R3m-phase InGaZnO$_4$ doped on the In site at Tl/(Tl + In) = 25 at.% (3.1×10²¹ Tl atoms/cm³) (crystal with Ga and Zn in separate layers, periodic array of neutral dopants, at the undoped r2SCAN lattice, no spin-orbit coupling) was studied in TASK on r2SCAN geometries (remark: not checked against measurements), where its shift on doping of the lowest level into which the conduction band edge splits equals -0.421 eV, its spectral weight of the lowest level into which the conduction band edge splits equals 90 %, its shift on doping of the second-lowest level into which the conduction band edge splits equals 1.934 eV and its spectral weight of the second-lowest level into which the conduction band edge splits equals 9 %. Within r2SCAN, heavily tin-doped ZnO (P63mc, 6.25% of the zinc replaced, 2.6×10²¹ dopant atoms/cm³) (periodic array of neutral dopants, at the undoped r2SCAN lattice, no spin-orbit coupling) (remark: not checked against measurements; the conduction band edge is ill-defined) is found to have a shift on doping of the lowest level into which the conduction band edge splits of -0.891 eV, a spectral weight of the lowest level into which the conduction band edge splits of 66 %, a shift on doping of the second-lowest level into which the conduction band edge splits of 1.371 eV and a spectral weight of the second-lowest level into which the conduction band edge splits of 27 %. N-substituted diamond (Fd-3m, N/(N+C) = 1.56%, N content 2.8×10²¹ cm⁻³) (periodic array of neutral dopants, at the undoped r2SCAN lattice, site symmetry 3m, no spin-orbit coupling) was studied in r2SCAN (remark: not checked against measurements), where its shift on doping of the lowest level into which the conduction band edge splits (minority spin) equals -0.395 eV, its spectral weight of the lowest level into which the conduction band edge splits (minority spin) equals 33 %, its shift on doping of the second-lowest level into which the conduction band edge splits (minority spin) equals -0.088 eV, its spectral weight of the second-lowest level into which the conduction band edge splits (minority spin) equals 48 %, its shift on doping of the third-lowest level into which the conduction band edge splits (minority spin) equals 0.530 eV and its spectral weight of the third-lowest level into which the conduction band edge splits (minority spin) equals 13 %. Within TASK on r2SCAN geometries, InGaZnO4 (R3m) with W on 11.1% of the In sites (1.4×10²¹ cm⁻³) (crystal with Ga and Zn in separate layers, periodic array of neutral dopants, at the undoped r2SCAN lattice, site symmetry m, no spin-orbit coupling) (remark: not checked against measurements; dopant states pin the Fermi level, so the carrier count is an estimate) is found to have a shift on doping of the lowest level into which the conduction band edge splits (majority spin) of -0.064 eV, a spectral weight of the lowest level into which the conduction band edge splits (majority spin) of 72 %, a shift on doping of the second-lowest level into which the conduction band edge splits (majority spin) of 0.317 eV and a spectral weight of the second-lowest level into which the conduction band edge splits (majority spin) of 26 %. R3m-phase InGaZnO$_4$ doped on the In site at Sb/(Sb + In) = 11.1 at.% (1.4×10²¹ Sb atoms/cm³) (crystal with Ga and Zn in separate layers, periodic array of neutral dopants, at the undoped r2SCAN lattice, no spin-orbit coupling) was studied in r2SCAN (remark: not checked against measurements; the conduction band edge is ill-defined), where its shift on doping of the lowest level into which the conduction band edge splits equals -0.721 eV, its spectral weight of the lowest level into which the conduction band edge splits equals 59 %, its shift on doping of the second-lowest level into which the conduction band edge splits equals 0.801 eV and its spectral weight of the second-lowest level into which the conduction band edge splits equals 39 %. Within TASK on r2SCAN geometries, the 3C polytype of SiC (F-43m) with phosphorus substituting for 6.25% of the carbon at a dopant density of 3.0×10²¹ cm⁻³ (periodic array of neutral dopants, at the undoped r2SCAN lattice, no spin-orbit coupling) (remark: not checked against measurements) is found to have a shift on doping of the lowest level into which the conduction band edge splits of -0.715 eV, a spectral weight of the lowest level into which the conduction band edge splits of 32 %, a shift on doping of the second-lowest level into which the conduction band edge splits of -0.047 eV and a spectral weight of the second-lowest level into which the conduction band edge splits of 66 %. P-4m2 Si$_3$Ge doped with 1.5×10²¹ cm⁻³ B (12.5% of the Ge sites) (ordered alloy, periodic array of neutral dopants, at the undoped r2SCAN lattice, no spin-orbit coupling) was studied in HSE06 on r2SCAN geometries (remark: not checked against measurements), where its shift on doping of the lowest level into which the conduction band edge splits equals 0.129 eV, its spectral weight of the lowest level into which the conduction band edge splits equals 82 %, its shift on doping of the second-lowest level into which the conduction band edge splits equals 0.427 eV and its spectral weight of the second-lowest level into which the conduction band edge splits equals 17 %. Bi-doped SiGe (F-43m, 6.25% of Si sites substituted, 1.5×10²¹ cm⁻³) (ordered alloy, periodic array of neutral dopants, at the undoped r2SCAN lattice, no spin-orbit coupling) was studied in TASK on r2SCAN geometries (remark: not checked against measurements), where its shift on doping of the lowest level into which the conduction band edge splits equals -0.182 eV, its spectral weight of the lowest level into which the conduction band edge splits equals 82 %, its shift on doping of the second-lowest level into which the conduction band edge splits equals 0.296 eV and its spectral weight of the second-lowest level into which the conduction band edge splits equals 13 %. Within TASK on r2SCAN geometries, heavily doped Ge (Fd-3m) with N substituting for 1.56% of the host atoms (6.8×10²⁰ cm⁻³) (periodic array of neutral dopants, at the undoped r2SCAN lattice, no spin-orbit coupling, conduction band edge taken at L) (remark: not checked against measurements; the conduction band edge is ill-defined) is found to have a shift on doping of the lowest level into which the conduction band edge splits of -1.281 eV, a spectral weight of the lowest level into which the conduction band edge splits of 8 %, a shift on doping of the second-lowest level into which the conduction band edge splits of -0.071 eV, a spectral weight of the second-lowest level into which the conduction band edge splits of 68 %, a shift on doping of the third-lowest level into which the conduction band edge splits of 0.000 eV and a spectral weight of the third-lowest level into which the conduction band edge splits of 11 %. Within LAK on r2SCAN geometries, 3C-SiC (space group F-43m) with 0.926% of the C atoms replaced by In (4.5×10²⁰ cm⁻³) (periodic array of neutral dopants, at the undoped r2SCAN lattice, no spin-orbit coupling) (remark: not checked against measurements) is found to have a shift on doping of the lowest level into which the conduction band edge splits (minority spin) of -0.100 eV, a spectral weight of the lowest level into which the conduction band edge splits (minority spin) of 32 %, a shift on doping of the second-lowest level into which the conduction band edge splits (minority spin) of 0.044 eV and a spectral weight of the second-lowest level into which the conduction band edge splits (minority spin) of 66 %. Within TASK on r2SCAN geometries, the 4H polytype of SiC (P6₃mc) with indium substituted for 6.25% of its carbon atoms (3.0×10²¹ dopants per cm³) (periodic array of neutral dopants, site beside 4 Si (hexagonal), at the undoped r2SCAN lattice, site symmetry 3m, no spin-orbit coupling) (remark: not checked against measurements; another form is close in energy, and other methods may prefer it; the conduction band edge is ill-defined) is found to have a shift on doping of the lowest level into which the conduction band edge splits (majority spin) of -2.981 eV, a spectral weight of the lowest level into which the conduction band edge splits (majority spin) of 10 %, a shift on doping of the second-lowest level into which the conduction band edge splits (majority spin) of -0.035 eV, a spectral weight of the second-lowest level into which the conduction band edge splits (majority spin) of 13 %, a shift on doping of the third-lowest level into which the conduction band edge splits (majority spin) of 0.174 eV and a spectral weight of the third-lowest level into which the conduction band edge splits (majority spin) of 44 %. the 3C polytype of SiC (F-43m) with tellurium substituting for 6.25% of the carbon at a dopant density of 3.0×10²¹ cm⁻³ (periodic array of neutral dopants, at the undoped r2SCAN lattice, no spin-orbit coupling) was studied in TASK on r2SCAN geometries (remark: not checked against measurements), where its shift on doping of the lowest level into which the conduction band edge splits equals -1.757 eV, its spectral weight of the lowest level into which the conduction band edge splits equals 31 %, its shift on doping of the second-lowest level into which the conduction band edge splits equals 0.118 eV and its spectral weight of the second-lowest level into which the conduction band edge splits equals 66 %. Ge-site-doped SiGe (F-43m) with 7.3×10²⁰ N atoms per cm³ (3.12% of that sublattice) (ordered alloy, periodic array of neutral dopants, at the undoped r2SCAN lattice, site symmetry 3m, no spin-orbit coupling) was studied in LAK on r2SCAN geometries (remark: not checked against measurements; the conduction band edge is ill-defined), where its shift on doping of the lowest level into which the conduction band edge splits (minority spin) equals -0.191 eV, its spectral weight of the lowest level into which the conduction band edge splits (minority spin) equals 37 %, its shift on doping of the second-lowest level into which the conduction band edge splits (minority spin) equals 0.072 eV, its spectral weight of the second-lowest level into which the conduction band edge splits (minority spin) equals 19 %, its shift on doping of the third-lowest level into which the conduction band edge splits (minority spin) equals 0.169 eV and its spectral weight of the third-lowest level into which the conduction band edge splits (minority spin) equals 36 %. Within TASK on r2SCAN geometries, the 4H polytype of SiC (P6₃mc) with nitrogen substituted for 2.78% of its silicon atoms (1.3×10²¹ dopants per cm³) (periodic array of neutral dopants, site beside 4 C (quasi-cubic), at the undoped r2SCAN lattice, site symmetry m, no spin-orbit coupling) (remark: not checked against measurements; another form is close in energy, and other methods may prefer it; the conduction band edge is ill-defined) is found to have a shift on doping of the lowest level into which the conduction band edge splits (minority spin) of -0.571 eV, a spectral weight of the lowest level into which the conduction band edge splits (minority spin) of 20 %, a shift on doping of the second-lowest level into which the conduction band edge splits (minority spin) of -0.014 eV, a spectral weight of the second-lowest level into which the conduction band edge splits (minority spin) of 14 %, a shift on doping of the third-lowest level into which the conduction band edge splits (minority spin) of 0.205 eV and a spectral weight of the third-lowest level into which the conduction band edge splits (minority spin) of 64 %. Within TASK on r2SCAN geometries, As-site-doped GaAs (F-43m) with 3.4×10²⁰ S atoms per cm³ (1.56% of that sublattice) (periodic array of neutral dopants, at the undoped r2SCAN lattice, no spin-orbit coupling) (remark: not checked against measurements) is found to have a shift on doping of the lowest level into which the conduction band edge splits of -0.112 eV, a spectral weight of the lowest level into which the conduction band edge splits of 85 %, a shift on doping of the second-lowest level into which the conduction band edge splits of 0.210 eV and a spectral weight of the second-lowest level into which the conduction band edge splits of 13 %. 3C-SiC (space group F-43m) with 0.926% of the C atoms replaced by Al (4.5×10²⁰ cm⁻³) (periodic array of neutral dopants, at the undoped r2SCAN lattice, no spin-orbit coupling) was studied in TASK on r2SCAN geometries (remark: not checked against measurements), where its shift on doping of the lowest level into which the conduction band edge splits (minority spin) equals -0.021 eV, its spectral weight of the lowest level into which the conduction band edge splits (minority spin) equals 32 %, its shift on doping of the second-lowest level into which the conduction band edge splits (minority spin) equals 0.028 eV and its spectral weight of the second-lowest level into which the conduction band edge splits (minority spin) equals 66 %.